Simulation summary

## gas-phase reaction WOF4(NMe3) → WOF4 + NMe3
CCSD(T)//PBE0-D3(BJ) results
enthalpy of bond dissociation at 298 K: 122.0 kJ mol⁻¹

## Si(100)-(2×1), with one H on each dimer atom, surface Si atom (bonded to 3 Si, and to Zr of the adsorbate; level with the adsorbate-free surface's top heavy atom) beside the adsorbed product of the step Si-H* + ZrCl4 → Si-ZrCl3* + HCl, coverage 0.85 per nm²
r2SCAN ΔSCF on r2SCAN+rVV10 geometries results
remark: its lab check passed, but had no case like this; the product may have lower forms
Si 2p3/2 binding energy (referenced to the vacuum level of the adsorbate-free surface, calibrated to one measured line): 103.63 eV
ΔEB(Si 2p3/2) relative to the substrate line: -0.22 eV
initial-state contribution to the substrate-referenced silicon 2p3/2 binding-energy shift: -0.26 eV
screening component of the substrate-referenced silicon 2p3/2 binding-energy shift: 0.04 eV